First-principles data

formula  space group  functional  first-stage gravimetric S uptake capacity [%]
YCuPb  P63mc  r2SCAN  10.7
FeCo2B  Pnma  r2SCAN  34.7
Fe6CoGe  R3m  r2SCAN  11.8
MoNiSi  Pnma  r2SCAN  26.3
FeGaGe  Fddd  r2SCAN  10.8